Relaxed structures from a DFT study of the reaction CBr4(g) → CBr3* + Br* (dissociative adsorption; CBr3 goes to the Al atom and Br to the N atom) at two bonded surface atoms (bare Al and bare N) on clean AlN(10-10)

They can include metastable forms, forms that only their symmetry keeps from distorting, and reference structures, such as a clean host or a free molecule. Many lattices were held, and may come from another functional. Learned potentials proposed many of the starting structures, and made any amorphous part.

A slab (48 Al, 4 Br, 1 C, 16 H and 48 N atoms), relaxed in r2SCAN+rVV10 with the first 48 atoms held:
117
Lattice="12.4152 0 0 0 9.9456 0 0 0 25" pbc="T T F"
H 0 4.48 6
H 3.104 4.48 6
H 6.208 4.48 6
H 9.311 4.48 6
H 0 9.453 6
H 3.104 9.453 6
H 6.208 9.453 6
H 9.311 9.453 6
H 0 2.213 6.542
H 3.104 2.213 6.542
H 6.208 2.213 6.542
H 9.311 2.213 6.542
H 0 7.186 6.542
H 3.104 7.186 6.542
H 6.208 7.186 6.542
H 9.311 7.186 6.542
Al 0 0 7.501
Al 3.104 0 7.501
Al 6.208 0 7.501
Al 9.311 0 7.501
N 0 1.898 7.501
N 3.104 1.898 7.501
N 6.208 1.898 7.501
N 9.311 1.898 7.501
Al 0 4.973 7.501
Al 3.104 4.973 7.501
Al 6.208 4.973 7.501
Al 9.311 4.973 7.501
N 0 6.871 7.501
N 3.104 6.871 7.501
N 6.208 6.871 7.501
N 9.311 6.871 7.501
Al 1.552 2.486 8.397
Al 4.656 2.486 8.397
Al 7.76 2.486 8.397
Al 10.863 2.486 8.397
N 1.552 4.385 8.397
N 4.656 4.385 8.397
N 7.76 4.385 8.397
N 10.863 4.385 8.397
Al 1.552 7.459 8.397
Al 4.656 7.459 8.397
Al 7.76 7.459 8.397
Al 10.863 7.459 8.397
N 1.552 9.357 8.397
N 4.656 9.357 8.397
N 7.76 9.357 8.397
N 10.863 9.357 8.397
N 1.559 1.874 10.182
N 4.661 1.874 10.179
N 7.758 1.872 10.175
N 10.86 1.874 10.183
Al 1.551 4.933 10.196
Al 4.655 4.933 10.192
Al 7.762 4.933 10.195
Al 10.863 4.932 10.195
N 1.549 6.845 10.176
N 4.652 6.845 10.173
N 7.761 6.846 10.175
N 10.864 6.845 10.175
Al 1.55 9.911 10.195
Al 4.656 9.916 10.19
Al 7.761 9.913 10.193
Al 10.862 9.912 10.198
Al 0.001 2.477 11.045
Al 3.101 7.444 11.037
Al 6.207 7.444 11.033
Al 9.313 7.455 11.04
Al 12.412 7.451 11.042
Al 3.118 2.483 11.057
Al 6.214 2.487 11.062
Al 9.299 2.475 11.063
N 0 4.362 11.087
N 3.103 4.367 11.084
N 6.205 4.37 11.072
N 9.314 4.36 11.08
N 0.001 9.336 11.091
N 3.107 9.332 11.088
N 6.201 9.33 11.081
N 9.31 9.34 11.09
N 0.005 1.847 12.881
N 3.116 1.851 12.889
N 6.227 1.858 12.868
N 9.299 1.852 12.901
Al 6.203 4.91 12.937
Al 9.305 4.918 12.945
N 3.102 6.821 12.875
N 6.197 6.822 12.864
N 9.317 6.819 12.864
N 12.413 6.82 12.874
Al 3.075 9.908 12.932
Al 6.235 9.91 12.918
Al 3.113 4.908 12.953
Al 12.414 4.919 12.956
Al 9.304 9.897 12.967
Al 12.41 9.894 12.963
Al 1.559 2.593 13.519
Al 10.862 2.59 13.513
Al 4.654 7.542 13.506
Al 7.76 7.54 13.506
Al 1.547 7.557 13.512
Al 10.86 7.561 13.514
Al 4.679 2.556 13.618
Al 7.755 2.591 13.636
N 1.554 4.344 13.725
N 4.659 4.331 13.719
N 10.86 4.34 13.725
N 7.754 4.366 13.702
N 1.551 9.307 13.732
N 4.647 9.318 13.718
N 7.75 9.288 13.719
N 10.859 9.311 13.735
Br 5.081 0.838 15.709
Br 7.968 2.049 16.305
C 6.087 2.041 17.042
Br 5.417 3.823 17.169
Br 6.161 1.174 18.761

A slab (48 Al, 4 Br, 1 C, 16 H and 48 N atoms), relaxed in r2SCAN+rVV10 with the first 48 atoms held:
117
Lattice="12.4152 0 0 0 9.9456 0 0 0 25" pbc="T T F"
H 0 4.48 6
H 3.104 4.48 6
H 6.208 4.48 6
H 9.311 4.48 6
H 0 9.453 6
H 3.104 9.453 6
H 6.208 9.453 6
H 9.311 9.453 6
H 0 2.213 6.542
H 3.104 2.213 6.542
H 6.208 2.213 6.542
H 9.311 2.213 6.542
H 0 7.186 6.542
H 3.104 7.186 6.542
H 6.208 7.186 6.542
H 9.311 7.186 6.542
Al 0 0 7.501
Al 3.104 0 7.501
Al 6.208 0 7.501
Al 9.311 0 7.501
N 0 1.898 7.501
N 3.104 1.898 7.501
N 6.208 1.898 7.501
N 9.311 1.898 7.501
Al 0 4.973 7.501
Al 3.104 4.973 7.501
Al 6.208 4.973 7.501
Al 9.311 4.973 7.501
N 0 6.871 7.501
N 3.104 6.871 7.501
N 6.208 6.871 7.501
N 9.311 6.871 7.501
Al 1.552 2.486 8.397
Al 4.656 2.486 8.397
Al 7.76 2.486 8.397
Al 10.863 2.486 8.397
N 1.552 4.385 8.397
N 4.656 4.385 8.397
N 7.76 4.385 8.397
N 10.863 4.385 8.397
Al 1.552 7.459 8.397
Al 4.656 7.459 8.397
Al 7.76 7.459 8.397
Al 10.863 7.459 8.397
N 1.552 9.357 8.397
N 4.656 9.357 8.397
N 7.76 9.357 8.397
N 10.863 9.357 8.397
N 1.553 1.874 10.178
N 4.656 1.872 10.175
N 7.759 1.874 10.178
N 10.863 1.873 10.18
Al 1.551 4.933 10.194
Al 4.656 4.934 10.194
Al 7.761 4.934 10.194
Al 10.863 4.934 10.197
N 1.55 6.844 10.175
N 4.656 6.845 10.176
N 7.761 6.844 10.176
N 10.863 6.844 10.177
Al 1.55 9.911 10.195
Al 4.656 9.91 10.195
Al 7.761 9.911 10.195
Al 10.863 9.908 10.197
Al 0.002 2.477 11.047
Al 9.309 2.477 11.048
Al -0.001 7.451 11.043
Al 3.102 7.455 11.038
Al 6.209 7.454 11.038
Al 9.312 7.45 11.043
Al 3.109 2.475 11.053
Al 6.203 2.475 11.053
N 0 4.362 11.088
N 3.103 4.361 11.081
N 6.208 4.361 11.081
N 9.311 4.362 11.088
N 0 9.336 11.089
N 3.101 9.337 11.082
N 6.211 9.337 11.082
N 9.311 9.335 11.089
N 0.002 1.846 12.883
N 3.107 1.85 12.876
N 6.204 1.85 12.876
N 9.309 1.847 12.884
Al 3.092 4.924 12.936
Al 6.219 4.923 12.936
N -0.001 6.817 12.875
N 3.099 6.82 12.867
N 6.212 6.82 12.867
N 9.313 6.817 12.875
Al 0 4.917 12.958
Al 9.311 4.917 12.958
Al -0.001 9.893 12.96
Al 3.102 9.897 12.951
Al 6.209 9.897 12.951
Al 9.312 9.893 12.96
Al 1.559 2.585 13.528
Al 7.752 2.585 13.528
Al 10.863 2.588 13.522
Al 1.551 7.559 13.512
Al 4.656 7.557 13.501
Al 7.761 7.558 13.512
Al 10.863 7.559 13.517
Al 4.656 2.559 13.592
N 1.554 4.338 13.727
N 7.757 4.338 13.727
N 10.863 4.338 13.727
N 4.655 4.354 13.684
N 1.552 9.307 13.731
N 4.656 9.304 13.702
N 7.76 9.307 13.731
N 10.863 9.309 13.73
Br 4.661 2.932 16.032
Br 6.275 0.264 16.73
Br 3.083 0.252 16.779
C 4.682 1.242 17.214
Br 4.708 1.798 19.064

A slab (48 Al, 4 Br, 1 C, 16 H and 48 N atoms), relaxed in r2SCAN+rVV10 with the first 48 atoms held:
117
Lattice="12.4152 0 0 0 9.9456 0 0 0 25" pbc="T T F"
H 0 4.48 6
H 3.104 4.48 6
H 6.208 4.48 6
H 9.311 4.48 6
H 0 9.453 6
H 3.104 9.453 6
H 6.208 9.453 6
H 9.311 9.453 6
H 0 2.213 6.542
H 3.104 2.213 6.542
H 6.208 2.213 6.542
H 9.311 2.213 6.542
H 0 7.186 6.542
H 3.104 7.186 6.542
H 6.208 7.186 6.542
H 9.311 7.186 6.542
Al 0 0 7.501
Al 3.104 0 7.501
Al 6.208 0 7.501
Al 9.311 0 7.501
N 0 1.898 7.501
N 3.104 1.898 7.501
N 6.208 1.898 7.501
N 9.311 1.898 7.501
Al 0 4.973 7.501
Al 3.104 4.973 7.501
Al 6.208 4.973 7.501
Al 9.311 4.973 7.501
N 0 6.871 7.501
N 3.104 6.871 7.501
N 6.208 6.871 7.501
N 9.311 6.871 7.501
Al 1.552 2.486 8.397
Al 4.656 2.486 8.397
Al 7.76 2.486 8.397
Al 10.863 2.486 8.397
N 1.552 4.385 8.397
N 4.656 4.385 8.397
N 7.76 4.385 8.397
N 10.863 4.385 8.397
Al 1.552 7.459 8.397
Al 4.656 7.459 8.397
Al 7.76 7.459 8.397
Al 10.863 7.459 8.397
N 1.552 9.357 8.397
N 4.656 9.357 8.397
N 7.76 9.357 8.397
N 10.863 9.357 8.397
N 1.559 1.881 10.188
N 4.656 1.873 10.176
N 7.752 1.88 10.183
N 10.857 1.879 10.191
Al 1.551 4.931 10.193
Al 4.655 4.94 10.181
Al 7.764 4.931 10.191
Al 10.864 4.933 10.196
N 1.556 6.841 10.175
N 4.653 6.845 10.168
N 7.758 6.842 10.173
N 10.865 6.845 10.175
Al 1.545 9.917 10.19
Al 4.656 9.916 10.188
Al 7.766 9.92 10.189
Al 10.861 9.913 10.199
Al 0.001 7.451 11.042
Al 3.109 7.466 11.037
Al 6.203 7.468 11.03
Al 9.311 7.457 11.041
Al 0.001 2.478 11.057
Al 3.125 2.456 11.081
Al 6.195 2.456 11.083
Al 9.293 2.476 11.077
N 3.122 4.348 11.092
N 6.19 4.348 11.076
N 0.005 4.364 11.091
N 9.313 4.361 11.081
N 3.096 9.348 11.065
N 6.214 9.348 11.061
N 9.311 9.343 11.088
N 12.414 9.338 11.085
N 3.104 6.806 12.846
N 6.204 6.81 12.827
N 0.002 1.849 12.895
N 3.125 1.868 12.919
N 6.192 1.869 12.897
N 9.278 1.857 12.926
Al 3.034 4.927 12.887
Al 6.287 4.932 12.862
Al 9.321 4.92 12.942
N 0.001 6.818 12.876
N 9.319 6.82 12.865
Al 3.099 9.889 12.927
Al 6.215 9.892 12.921
Al 12.41 4.918 12.96
Al 9.301 9.898 12.969
Al 12.413 9.893 12.959
Al 10.852 2.581 13.532
Al 7.753 7.542 13.498
Al 1.559 7.556 13.506
Al 10.863 7.565 13.514
Al 1.557 2.577 13.559
Al 4.66 7.525 13.571
N 4.655 9.289 13.633
Al 7.72 2.584 13.663
N 1.552 4.338 13.733
N 10.864 4.334 13.728
N 7.768 4.364 13.696
N 1.557 9.305 13.712
N 7.748 9.29 13.711
N 10.861 9.314 13.726
N 4.665 4.335 13.766
Al 4.67 2.319 13.865
Br 4.701 5.488 15.339
C 4.833 1.729 15.837
Br 6.685 2.573 16.244
Br 4.898 0.001 16.68
Br 3.403 2.721 16.77

A slab (48 Al, 4 Br, 1 C, 16 H and 48 N atoms), relaxed in r2SCAN+rVV10 with the first 48 atoms held:
117
Lattice="12.4152 0 0 0 9.9456 0 0 0 25" pbc="T T F"
H 0 4.48 6
H 3.104 4.48 6
H 6.208 4.48 6
H 9.311 4.48 6
H 0 9.453 6
H 3.104 9.453 6
H 6.208 9.453 6
H 9.311 9.453 6
H 0 2.213 6.542
H 3.104 2.213 6.542
H 6.208 2.213 6.542
H 9.311 2.213 6.542
H 0 7.186 6.542
H 3.104 7.186 6.542
H 6.208 7.186 6.542
H 9.311 7.186 6.542
Al 0 0 7.501
Al 3.104 0 7.501
Al 6.208 0 7.501
Al 9.311 0 7.501
N 0 1.898 7.501
N 3.104 1.898 7.501
N 6.208 1.898 7.501
N 9.311 1.898 7.501
Al 0 4.973 7.501
Al 3.104 4.973 7.501
Al 6.208 4.973 7.501
Al 9.311 4.973 7.501
N 0 6.871 7.501
N 3.104 6.871 7.501
N 6.208 6.871 7.501
N 9.311 6.871 7.501
Al 1.552 2.486 8.397
Al 4.656 2.486 8.397
Al 7.76 2.486 8.397
Al 10.863 2.486 8.397
N 1.552 4.385 8.397
N 4.656 4.385 8.397
N 7.76 4.385 8.397
N 10.863 4.385 8.397
Al 1.552 7.459 8.397
Al 4.656 7.459 8.397
Al 7.76 7.459 8.397
Al 10.863 7.459 8.397
N 1.552 9.357 8.397
N 4.656 9.357 8.397
N 7.76 9.357 8.397
N 10.863 9.357 8.397
N 1.559 1.874 10.182
N 4.661 1.874 10.179
N 7.758 1.872 10.175
N 10.86 1.874 10.183
Al 1.551 4.933 10.196
Al 4.655 4.933 10.192
Al 7.762 4.933 10.195
Al 10.863 4.932 10.195
N 1.549 6.845 10.176
N 4.652 6.844 10.173
N 7.762 6.846 10.175
N 10.864 6.845 10.175
Al 1.55 9.911 10.195
Al 4.656 9.916 10.19
Al 7.761 9.913 10.193
Al 10.861 9.912 10.198
Al 0.001 2.477 11.045
Al 3.101 7.444 11.037
Al 6.207 7.444 11.033
Al 9.313 7.455 11.041
Al 12.412 7.451 11.042
Al 3.118 2.483 11.057
Al 6.214 2.487 11.062
Al 9.299 2.475 11.063
N 0 4.362 11.087
N 3.102 4.367 11.084
N 6.205 4.37 11.072
N 9.314 4.36 11.08
N 0 9.336 11.091
N 3.107 9.331 11.088
N 6.201 9.33 11.081
N 9.31 9.34 11.09
N 0.004 1.847 12.881
N 3.116 1.85 12.888
N 6.226 1.858 12.868
N 9.299 1.852 12.902
Al 6.203 4.91 12.937
Al 9.305 4.918 12.945
N 3.102 6.821 12.874
N 6.197 6.822 12.863
N 9.317 6.819 12.864
N 12.413 6.82 12.874
Al 3.074 9.908 12.931
Al 6.235 9.91 12.917
Al -0.001 4.919 12.956
Al 3.113 4.908 12.953
Al 9.304 9.897 12.967
Al 12.41 9.894 12.963
Al 1.559 2.593 13.519
Al 10.862 2.59 13.514
Al 4.653 7.542 13.506
Al 7.76 7.54 13.506
Al 1.547 7.557 13.512
Al 10.86 7.561 13.514
Al 4.678 2.556 13.618
Al 7.754 2.591 13.636
N 1.554 4.344 13.726
N 4.659 4.33 13.718
N 10.86 4.341 13.725
N 7.754 4.367 13.702
N 1.551 9.307 13.732
N 4.647 9.317 13.717
N 7.749 9.288 13.719
N 10.859 9.311 13.735
Br 5.07 0.836 15.705
Br 7.949 2.059 16.312
C 6.066 2.043 17.042
Br 5.388 3.822 17.169
Br 6.137 1.174 18.761

A slab (48 Al, 4 Br, 1 C, 16 H and 48 N atoms), relaxed in r2SCAN+rVV10 with the first 48 atoms held:
117
Lattice="12.4152 0 0 0 9.9456 0 0 0 25" pbc="T T F"
H 0 4.48 6
H 3.104 4.48 6
H 6.208 4.48 6
H 9.311 4.48 6
H 0 9.453 6
H 3.104 9.453 6
H 6.208 9.453 6
H 9.311 9.453 6
H 0 2.213 6.542
H 3.104 2.213 6.542
H 6.208 2.213 6.542
H 9.311 2.213 6.542
H 0 7.186 6.542
H 3.104 7.186 6.542
H 6.208 7.186 6.542
H 9.311 7.186 6.542
Al 0 0 7.501
Al 3.104 0 7.501
Al 6.208 0 7.501
Al 9.311 0 7.501
N 0 1.898 7.501
N 3.104 1.898 7.501
N 6.208 1.898 7.501
N 9.311 1.898 7.501
Al 0 4.973 7.501
Al 3.104 4.973 7.501
Al 6.208 4.973 7.501
Al 9.311 4.973 7.501
N 0 6.871 7.501
N 3.104 6.871 7.501
N 6.208 6.871 7.501
N 9.311 6.871 7.501
Al 1.552 2.486 8.397
Al 4.656 2.486 8.397
Al 7.76 2.486 8.397
Al 10.863 2.486 8.397
N 1.552 4.385 8.397
N 4.656 4.385 8.397
N 7.76 4.385 8.397
N 10.863 4.385 8.397
Al 1.552 7.459 8.397
Al 4.656 7.459 8.397
Al 7.76 7.459 8.397
Al 10.863 7.459 8.397
N 1.552 9.357 8.397
N 4.656 9.357 8.397
N 7.76 9.357 8.397
N 10.863 9.357 8.397
N 1.553 1.873 10.175
N 4.653 1.874 10.177
N 7.756 1.875 10.183
N 10.868 1.874 10.182
Al 1.55 4.932 10.193
Al 4.658 4.934 10.193
Al 7.762 4.933 10.194
Al 10.864 4.932 10.197
N 1.55 6.843 10.174
N 4.659 6.846 10.175
N 7.76 6.845 10.176
N 10.861 6.844 10.176
Al 1.551 9.914 10.19
Al 4.656 9.914 10.193
Al 7.758 9.912 10.198
Al 10.861 9.911 10.195
Al 9.313 2.477 11.048
Al 3.104 7.446 11.034
Al 12.413 7.444 11.039
Al 6.21 7.458 11.04
Al 9.31 7.451 11.043
Al 0.012 2.48 11.062
Al 3.1 2.481 11.058
Al 6.197 2.474 11.06
N 0.001 4.364 11.085
N 3.105 4.367 11.075
N 6.211 4.36 11.08
N 9.312 4.362 11.087
N 0.002 9.331 11.084
N 3.1 9.33 11.079
N 6.206 9.342 11.091
N 9.311 9.336 11.089
N 0.011 1.849 12.889
N 9.311 1.848 12.884
N 3.104 1.853 12.86
N 6.192 1.854 12.905
Al 3.089 4.913 12.93
Al 6.225 4.927 12.933
N 3.099 6.82 12.865
N 6.213 6.825 12.867
N 9.31 6.818 12.875
N 12.414 6.814 12.873
Al 3.12 9.906 12.922
Al 12.393 9.903 12.931
Al 0.012 4.903 12.956
Al 9.316 4.918 12.957
Al 6.203 9.899 12.968
Al 9.308 9.894 12.961
Al 7.755 2.589 13.526
Al 10.87 2.587 13.525
Al 1.549 7.539 13.508
Al 4.655 7.554 13.507
Al 7.76 7.564 13.517
Al 10.862 7.555 13.514
Al 1.567 2.546 13.649
Al 4.632 2.576 13.595
N 1.558 4.326 13.723
N 7.762 4.341 13.726
N 10.867 4.339 13.725
N 4.666 4.362 13.679
N 1.545 9.306 13.706
N 4.645 9.302 13.723
N 7.758 9.312 13.733
N 10.864 9.305 13.725
Br 1.839 0.858 15.771
Br 3.899 3.246 16.082
C 2.589 2.139 17.16
Br 1.241 3.319 17.87
Br 3.453 1.119 18.545
